Simulation summary

Crystal & Space group & Case & Functional & Remark & Surface energy [J m⁻²] \\
\hline
CaZrP & P4/nmm & (001) surface, 7.7 Å film & mBEEF & doubtful: it includes the strain energy of another functional's geometry & 0.46 \\